DFT results

With HSE06, we obtain for Ir on Zr's site in monoclinic ZrO2 [P21/c] (charge +2, spin 3/2, about C1 symmetry, nucleus: Zr with 7 O at 2.04 to 2.25 Å, 3.23 Å from the atom with the most spin) (remark: not checked against measurements) a quadrupole coupling eQVzz/h of ⁹¹Zr of 21.4 MHz and a field-gradient asymmetry η of 0.68.